alpha-N (space group Pa-3), at 2 GPa
functional: HSE06+D3
remark: doubtful: two programs disagree under rVV10
shortest N–X distance (X in the first shell): 1.101 Å
longest N–neighbour distance in the first coordination sphere: 1.101 Å
ΔV/V: -20.33 %

Al2GaScN4 (space group No. 6)
functional: r2SCAN
shortest N–X distance (X in the first shell): 1.848 Å
longest N–neighbour distance in the first coordination sphere: 2.133 Å

MnFe2ZnN (space group P4/mmm), +2% biaxial strain in the (110) plane, other dimensions held
functional: r2SCAN
remark: doubtful: two programs disagree under PBEsol
shortest N–X distance (X in the first shell): 1.904 Å
longest N–neighbour distance in the first coordination sphere: 2.049 Å

Al2InNAs2 (space group No. 8)
functional: r2SCAN
shortest N–X distance (X in the first shell): 1.888 Å
longest N–neighbour distance in the first coordination sphere: 2.235 Å